Simulation summary

Q: What does r²SCAN give for the (01-1) surface of AgTiF6 (P-1) (ending in F over 2 F, from the bulk band edges)?
A: The electron affinity is 7.94 eV.

Task: estimate the HSE result for a Zn antisite on the Se site in ZnBeSe2 (I-42d, No. 122).
Answer: transition level above valence band (-1/-2) 3.23 eV and transition level below conduction band (-1/-2) 0.38 eV

Q: What does r²SCAN with HSE06 band edges give for Cu vacancy in CuMg2GaSe4 (I-42m) (in the growth that favours it most)?
A: The formation energy with Fermi level at valence band top (charge 0) is 1.00 eV and the formation energy with Fermi level at valence band top (charge -1) is 1.15 eV.

Task: estimate the r²SCAN result for YbHgSn(10-10) surface (P6_3mc, No. 186) (top layer HgSn, then 2 Yb).
Answer: work function 4.43 eV

Q: What does r²SCAN give for TaFeRu2(110) surface (Fm-3m, No. 225) (top layer TaFeRu2, then TaFeRu2)?
A: The tensile surface stress averaged over directions is 3.5 N/m.

Q: What does r²SCAN with HSE06 band edges give for an Al atom occupying a Si lattice site in CdSiAsP (I2_12_12_1, No. 24) (in the growth that favours it most)?
A: The formation energy with Fermi level in mid gap is 0.18 eV.

Q: What does r²SCAN with HSE06 band edges give for Mg on Na's site in Na4GeO4 (P-1) (site 2i at 0.26 0.24 0.01, in the growth that favours it most)?
A: The formation energy with Fermi level at valence band top (charge +1) is -2.61 eV and the formation energy with Fermi level at valence band top (charge 0) is 1.90 eV.

Q: What does r²SCAN give for a self-trapped electron polaron in MgSn2O5 (Cmcm, No. 63) (remark: no self-trapped carrier was found)?
A: The trapping energy is 0.00 eV.